Simulation summary

With DD-PBE0, we obtain for beta-GaS (P = 2 GPa) a calculated electronic band gap of 2.29 eV. As measured, GaS (P63/mmc) at ambient pressure has a band gap of 2.5 eV.
With hybrid DFT (HSE06), we obtain for CdMg2ZnS4 (space group P3m1, no. 156) (P3m1 site ordering, fraction of unlike pairs = 10%) a calculated electronic band gap of 2.74 eV.
Calculations on C28H12F4N4O2S2 (space group P-1, no. 2) (P = 3 GPa) with HSE06+D3 yield a calculated electronic band gap of 0.78 eV.
Calculations on CeGa (space group Cmcm, no. 63) with DFT (r2SCAN) (remark: doubtful: the cell isn't fully relaxed) yield a calculated electronic band gap of 0.00 eV.
With DFT (LDA), we obtain for Sn4Ge2Se3Te3 (space group P2/m, no. 10) ((001) plane strained biaxially by +0.5%) a calculated electronic band gap of 0.00 eV.
With hybrid DFT (HSE06), we obtain for NbNi2CoAl2 (space group Pmma, no. 51) a calculated electronic band gap of 0.00 eV.
Calculations on Cs2KYBr6 (space group P4/mmm, no. 123) (P4/mmm site ordering, fraction of unlike pairs = 67%) with DFT (r2SCAN) yield a calculated electronic band gap of 3.86 eV.
Calculations on Hf3Ta3Si4 (space group Amm2, no. 38) (+2% strain applied along the [100] axis) with OFR2 yield a calculated electronic band gap of 0.00 eV.
Calculations on BaSrBi4O12 (space group C2/m, no. 12) ((001) plane strained biaxially by -1.6%) with hybrid DFT (HSE06) yield a calculated electronic band gap of 2.72 eV.
With GW (G0W0@r²SCAN), we obtain for TlCu2InCl6 (space group R-3, no. 148) (-1.5% strain applied along the [11-20] axis) a calculated electronic band gap of 2.74 eV.
Calculations on SiGeO4 (space group I-4, no. 82) with hybrid DFT (HSE06) yield a calculated electronic band gap of 6.83 eV.
With r²SCAN+rVV10, we obtain for orthorhombic KAlO2 (ε_biax = +1.6% in the (001) plane, all other strains zero) a calculated electronic band gap of 4.70 eV.